Simulation summary

With DFT-r2SCAN, we obtain for a (110)-oriented intermetallic WMo2Co2 surface [I4mm] (thickness t = 8.8 Å) a computed E_g of 0.00 eV. With DFT (LDA), we obtain for Cs2TcBr6 [Fm-3m] a computed E_g of 0.00 eV.